r²SCAN gives a neutral missing copper atom (VCu) (next to 4 Co and 8 Cu) in RuCo6Cu5 in Pm (periodic cell with 48 atoms) a mean density of states in a window of roughly ±0.4 eV centred on E_F of 0.738 states/eV per atom, a spin polarization ratio near the Fermi energy of -52.06 %, a total spin moment m_s of the cell of 45.8 Bohr magnetons and a max. atomic spin moment m_s of 1.981 Bohr magnetons.
GGA-PBEsol predicts that a neutral hydrogen interstitial (H_i) in HfZn8 in I4/mmm (periodic cell with 27 atoms) has a mean density of states in a window of roughly ±0.4 eV centred on E_F of 0.333 states/eV per atom.
GGA-PBEsol gives RuPd8 in I4/mmm a mean density of states in a window of roughly ±0.4 eV centred on E_F of 1.461 states/eV per atom, a spin polarization ratio near the Fermi energy of -0.25 % and a max. atomic spin moment m_s of 1.458 Bohr magnetons.
GGA-PBEsol gives SrPbSe2 in R-3m an electron band mass of 0.20 m₀.